Simulation summary

## Be3Cd3SeTe5 [P3m1]
DFT-HSE06 results
theoretical E_g^dir: 1.561 eV
hole effective mass m_h* harmonically averaged over directions: 0.392 m0

## InAlB2N4 [I-42m]
DFT-HSE06 results
theoretical E_g^dir: 4.203 eV